| Crystal | Case | Functional | Remark | Result |
|---|---|---|---|---|
| hydroxylated α-cristobalite SiO$_{2}$(101) (single silanols, 4.9 OH/nm²) | band of the C-H stretch of CH bonded to two C and Hf (8 modes per cell) at the reacting site after the step O-H* + Hf(MeCp)2Me(OMe) → O-Hf(MeCp)2(OMe)* + CH4, 1.6 nm² cell | r²SCAN+rVV10 | such values missed their lab check in r2SCAN+rVV10; the product may have lower forms | lowest harmonic normal-mode frequency within the band 3197 1/cm; harmonic wavenumber of the highest mode in the band 3252 1/cm; band position in the harmonic approximation with the electric vector perpendicular to the surface 3230 1/cm; harmonic vibrational wavenumber for polarisation in the surface plane 3246 1/cm |
| am-InGaZnO$_{4}$ | O atom (bonded to 1 In and 3 Zn; 3.15 Å from the defect) at interstitial H (charge -1; as H on metal; nearest metals Zn at 1.7 Å, Zn at 1.7 Å, Ga at 2.8 Å, Zn at 3.4 Å and Ga at 3.5 Å) | r2SCAN | not checked against measurements; a learned potential made the glass; usually not the lowest form at this charge; includes a lasting rearrangement of the glass; without the cell's charged background, about 0.2 eV higher per unit of positive charge; with the core hole its sign may differ | initial-state O 1s core-level binding energy shift relative to the O average in the defect-free film -0.13 eV; O 1s binding energy shift without final-state effects, relative to the same atom in the absence of the defect 0.19 eV |